DFT results

amorphous La2Si2O7, Pt on Si's site, mean over sites / DFT-r2SCAN (remark: the same calculation in HSE06 failed its lab check; a learned potential made the glass) / (+1/0) level relative to the valence band maximum: 0.55 eV / (0/-1) level relative to the valence band maximum: 1.33 eV / (-1/-2) level relative to the valence band maximum: 1.87 eV / (-2/-3) level relative to the valence band maximum: 3.25 eV / (-3/-4) level relative to the valence band maximum: 2.82 eV / (0/-2) level relative to the valence band maximum: 1.60 eV